DFT results

Q: What does HSE give for F on O's site next to Zn on Al's site in α-Al2O3 [R-3c] (charge -1, spin 1/2, about C1 symmetry, nucleus: O with 4 Al at 1.85 to 2.02 Å, 3.1 Å from the atom with the most spin) (remark: this charge is never the stable one)?
A: The net p spin on the atom (in its PAW sphere) is 0.028 electrons.

Q: What does HSE give for aluminum-site gallium next to aluminum-site lithium (Ga_Al–Li_Al) in aluminium nitride (AlN) (charge +1, spin 3/2, about Cs symmetry, nucleus: N with 3 Al at 1.89 to 1.92 Å and 1 Li at 2.09 Å, with the most spin, mean of 2 alike)?
A: The net p spin on the atom (in its PAW sphere) is 0.479 electrons.

Task: estimate the HSE result for F on O's site next to P on Si's site in ZrSiO4 [I41/amd] (charge -1, spin 1/2, about C1 symmetry, nucleus: O with 1 Si at 1.62 Å and 2 Zr at 2.12 to 2.33 Å, 2.33 Å from the atom with the most spin) (remark: this charge is never the stable one).
Answer: net p spin on the atom (in its PAW sphere) 0.002 electrons

Task: estimate the HSE result for zirconium-site aluminum next to hafnium-site scandium (Al_Zr–Sc_Hf) in hafnium zirconate (HfZrO4) [Pc, monoclinic] (polar orthorhombic phase, Hf and Zr in alternate (001) planes, charge -1, spin 1/2, about C1 symmetry, nucleus: O with 1 Al at 1.94 Å, 1 Sc at 2.41 Å and 1 Zr at 2.41 Å, with the most spin) (remark: this charge is never the stable one).
Answer: net p spin on the atom (in its PAW sphere) 0.690 electrons

Task: estimate the HSE result for lanthanum-site germanium next to an oxygen interstitial (Ge_La–O_i) in A-lanthanum sesquioxide (charge +2, spin 1/2, about C1 symmetry, nucleus: O with 1 O at 1.32 Å and 3 La at 2.58 to 3.27 Å, part of the defect and with the most spin).
Answer: net p spin on the atom (in its PAW sphere) 0.457 electrons

Task: estimate the HSE result for silicon-site germanium next to a silicon antisite on the nitrogen site (Ge_Si–Si_N) in β-trisilicon tetranitride [P63/m, hexagonal] (charge +2, spin 1/2, on the N site with 3 Si at a mean 1.74 Å, about Cs symmetry, nucleus: N with 3 Si at 1.73 to 1.74 Å, 3.32 Å from the atom with the most spin, mean of 2 alike).
Answer: net p spin on the atom (in its PAW sphere) 0.019 electrons

Task: estimate the HSE result for Ga on Si's site next to S on O's site in alpha-quartz SiO2 [P3221] (charge +2, spin 1/2, about C1 symmetry, nucleus: O with 2 Si at 1.60 to 1.64 Å, 2.99 Å from the atom with the most spin).
Answer: net p spin on the atom (in its PAW sphere) 0.008 electrons

Q: What does HSE give for zirconium-site aluminum next to oxygen-site nitrogen (Al_Zr–N_O) in monoclinic zirconium(IV) oxide (charge +1, spin 1/2, on the O site with 3 Zr at a mean 2.09 Å, about C1 symmetry, nucleus: O with 1 N at 1.39 Å and 3 Zr at 2.16 to 2.37 Å, 1.39 Å from the atom with the most spin) (remark: this charge is never the stable one)?
A: The net p spin on the atom (in its PAW sphere) is 0.099 electrons.